Computed values

According to DFT (r2SCAN), the (0001) surface plane of intermetallic MoAl2 (P6_222, #180) has a specific surface energy of 1.87 J/m^2.